Computed values

tetragonal ordered Sn0.5Ge0.5 [I-4m2, #119] by PET-MAD-S 1.6 (machine-learned potential) -> average volume per atom 29.1 Å^3/atom